Computed values

## non-crystalline In-Ga oxide of metal composition In:Ga = 1:5, Ga atom (bonded to 4 O; 3.22 Å from the defect) at an O vacancy (charge +2; the missing O was bonded to 1 In and 2 Ga; nearest metals Ga at 1.7 Å, Ga at 2.3 Å, In at 2.5 Å, Ga at 3.0 Å and Ga at 3.2 Å)
r²SCAN results
remark: not checked against measurements; a learned potential made the glass; without the cell's charged background, about 0.2 eV higher per unit of positive charge; with the core hole its sign may differ
Ga 1s binding energy shift in the initial-state approximation, relative to the Ga mean in the pristine film: -0.18 eV
Ga 1s binding energy shift in the initial-state approximation, relative to the same atom without the defect: 0.27 eV

## amorphous In-Ga oxide (In:Ga = 1:2), Ga atom (bonded to 5 O; 3.87 Å from the defect) at an O vacancy holding one H (charge +1; as H on metal; the missing O was bonded to 3 Ga; nearest metals Ga at 1.6 Å, Ga at 2.8 Å, Ga at 2.9 Å, In at 3.1 Å and Ga at 3.5 Å)
r²SCAN results
remark: not checked against measurements; a learned potential made the glass; without the cell's charged background, about 0.2 eV higher per unit of positive charge; with the core hole its sign may differ
Ga 1s binding energy shift in the initial-state approximation, relative to the Ga mean in the pristine film: -0.04 eV
Ga 1s binding energy shift in the initial-state approximation, relative to the same atom without the defect: 0.08 eV

## non-crystalline Ga-Zn oxide of metal composition Ga:Zn = 1:1, Ga atom (bonded to 4 O; 3.64 Å from the defect) at an O vacancy (charge 0; the missing O was bonded to 4 Zn; nearest metals Zn at 1.8 Å, Zn at 1.8 Å, Zn at 1.9 Å, Zn at 3.0 Å and Ga at 3.3 Å)
r²SCAN results
remark: not checked against measurements; a learned potential made the glass; with the core hole its sign may differ
Ga 1s binding energy shift in the initial-state approximation, relative to the Ga mean in the pristine film: -0.29 eV
Ga 1s binding energy shift in the initial-state approximation, relative to the same atom without the defect: 0.00 eV

## am-Ga2O3, Ga atom (bonded to 4 O; to 5 O without the defect; 2.10 Å from the defect) at an O vacancy (charge +2; the missing O was bonded to 3 Ga; nearest metals Ga at 1.7 Å, Ga at 2.1 Å, Ga at 2.8 Å, Ga at 3.1 Å and Ga at 3.6 Å)
r²SCAN results
remark: not checked against measurements; a learned potential made the glass; includes a lasting rearrangement of the glass; without the cell's charged background, about 0.2 eV higher per unit of positive charge; with the core hole its sign may differ
Ga 1s binding energy shift in the initial-state approximation, relative to the Ga mean in the pristine film: 0.23 eV
Ga 1s binding energy shift in the initial-state approximation, relative to the same atom without the defect: 0.59 eV

## non-crystalline Ga-Zn oxide of metal composition Ga:Zn = 2:1, Ga atom (bonded to 4 O; 3.79 Å from the defect) at interstitial H (charge +1; as a hydroxyl; nearest metals Ga at 2.3 Å, Ga at 2.6 Å, Ga at 2.7 Å, Ga at 3.1 Å and Ga at 3.3 Å)
r²SCAN results
remark: not checked against measurements; a learned potential made the glass; includes a lasting rearrangement of the glass; without the cell's charged background, about 0.2 eV higher per unit of positive charge; with the core hole its sign may differ
Ga 1s binding energy shift in the initial-state approximation, relative to the Ga mean in the pristine film: 0.41 eV
Ga 1s binding energy shift in the initial-state approximation, relative to the same atom without the defect: -0.03 eV

## In-Ga-Zn oxide (amorphous, 1:4:1 metal atomic ratio), Ga atom (bonded to 4 O; to 5 O without the defect; 2.41 Å from the defect) at an O vacancy (charge 0; the missing O was bonded to 1 In and 3 Ga; nearest metals Ga at 1.5 Å, Ga at 2.0 Å, Ga at 2.4 Å, In at 2.5 Å and Ga at 3.2 Å)
r²SCAN results
remark: not checked against measurements; a learned potential made the glass; with the core hole its sign may differ
Ga 1s binding energy shift in the initial-state approximation, relative to the Ga mean in the pristine film: 0.10 eV
Ga 1s binding energy shift in the initial-state approximation, relative to the same atom without the defect: 0.22 eV